Computed values

SrRhIrGe2 in I-4m2 by DFT-HSE06 -> density of states within about 0.4 eV of the Fermi level 0.223 states/eV per atom
Mo3Ta in P4/mmm, neutral molybdenum vacancy (site 1 of 4), 32-atom supercell by DFT-r2SCAN -> density of states within about 0.4 eV of the Fermi level 0.600 states/eV per atom
Al3TiHf2 in P63/mmc by DFT-PBEsol -> density of states within about 0.4 eV of the Fermi level 0.908 states/eV per atom, shear modulus (Hill average) 72.55 GPa, Young's modulus (Hill average) 181.2 GPa, elastic constant C11 223.3 GPa, elastic constant C12 60.63 GPa, elastic constant C13 78.01 GPa
Nb2Ta6Sc in Immm by DFT-PBEsol -> density of states within about 0.4 eV of the Fermi level 1.364 states/eV per atom, energy of mixing from ScNb8 and ScTa8 in the I4/mmm structure 4.717 meV/atom
La7Pt2Te2 in Imm2, Sr substituting for La (3-fold site), 1 in 21 by DFT-r2SCAN -> density of states within about 0.4 eV of the Fermi level 0.985 states/eV per atom
La2CuAl6Si4 in R-3m by HSEsol -> density of states within about 0.4 eV of the Fermi level 0.228 states/eV per atom
VHf3N in Cmcm by BEEF-vdW -> density of states within about 0.4 eV of the Fermi level 1.059 states/eV per atom
MgCa5 in P-62m, neutral calcium vacancy (next to 9 Ca and 3 Mg), 36-atom supercell by HSE12 -> density of states within about 0.4 eV of the Fermi level 0.746 states/eV per atom
Cr in Pm-3n, Ta substituting for Cr (14-fold site), 1 in 32 by HISS -> density of states within about 0.4 eV of the Fermi level 0.386 states/eV per atom
FeMnSr2O6 in P4/mmm by DFT-r2SCAN -> density of states within about 0.4 eV of the Fermi level 0.119 states/eV per atom, largest spin moment on one atom 3.264 μB
Cu4PtMg in F-43m, neutral antisite copper on the magnesium sublattice, 24-atom supercell by DFT-PBEsol -> density of states within about 0.4 eV of the Fermi level 0.365 states/eV per atom
A15 AuTa3 in Pm-3n, silver incorporated on the gold sublattice, 1 of 8 replaced by DFT-PBEsol -> density of states within about 0.4 eV of the Fermi level 1.107 states/eV per atom
Pt6MoMg in P4/mmm, neutral antisite magnesium on the platinum sublattice (next to 4 Mo and 8 Pt), 32-atom supercell by DFT-r2SCAN -> density of states within about 0.4 eV of the Fermi level 0.584 states/eV per atom
Sc2NiIn8 in P4/mmm, neutral B interstitial, 33-atom cell by DFT-r2SCAN -> density of states within about 0.4 eV of the Fermi level 0.379 states/eV per atom
Sn3Ti5 in P63/mcm, bismuth incorporated on the titanium sublattice (8-fold site), 1 of 20 replaced by TM -> density of states within about 0.4 eV of the Fermi level 0.933 states/eV per atom
Ni4MoTiSi9 in Cm, neutral nickel self-interstitial, 45-atom supercell by DFT-r2SCAN -> density of states within about 0.4 eV of the Fermi level 0.339 states/eV per atom
AgPtNb6 in Pm-3 by BEEF-vdW -> density of states within about 0.4 eV of the Fermi level 1.099 states/eV per atom
CuBa2O3 in Immm, yttrium incorporated on the barium sublattice, 1 of 10 replaced by DFT-PBEsol (remark: doubtful: the average over energy may be far from the value at the Fermi level itself, and can even change the other way) -> density of states within about 0.4 eV of the Fermi level 0.179 states/eV per atom
tantalum disilicide (TaSi2) in P3212 by HSEsol+SOC -> density of states within about 0.4 eV of the Fermi level 0.245 states/eV per atom
Sn3Si5C6Ge2 in P1, N substituting for C (site 4 of 6), 1 in 12 by DFT-r2SCAN -> density of states within about 0.4 eV of the Fermi level 0.149 states/eV per atom
W9Nb3S16Cl2Te6 in Cm, pair in the far arrangement by r2SCAN+D3(BJ) -> density of states within about 0.4 eV of the Fermi level 0.221 states/eV per atom
Cu5Se2O in P21/m, iodine incorporated on the selenium sublattice, 1 of 8 replaced by SG4 -> density of states within about 0.4 eV of the Fermi level 0.345 states/eV per atom
rutile iridium(IV) oxide by LDA+U -> density of states within about 0.4 eV of the Fermi level 0.464 states/eV per atom
Pt2Al3 in P-3m1, Na substituting for Al (6-fold site), 1 in 18 by DFT-r2SCAN -> density of states within about 0.4 eV of the Fermi level 0.200 states/eV per atom